DFT results

Crystal  Space group  Method  Density of states within about 0.2 eV of the Fermi level [states/eV per atom]
AlB2-type titanium diboride  P6/mmm, hexagonal  WC  0.131